{"formula": "an extra Ru atom in amorphous As2Se3", "case": "charge +2, mean over cells' lowest sites", "xc": "r²SCAN", "remark": "a learned potential made the glass; the guest binds to a flaw of the glass in some cells", "Bader charge of Ru [e]": 0.37, "net spin moment [μB]": 0.0}
{"formula": "clean Ru(0001) surface", "case": "surface Ru atom (bonded to 9 Ru, and to Zn of the adsorbate; 0.1 Å above the adsorbate-free surface's top heavy atom; one of 2 alike) beside intact adsorbed ZnMe2, surface concentration Γ = 0.99 nm⁻²", "xc": "r²SCAN on r²SCAN+rVV10 geometries", "remark": "at best metastable, as a reacted form is lower", "Bader charge of Ru (ground state) [e]": -0.02, "Bader charge of Ru (with the core hole, counting its charge) [e]": -0.29}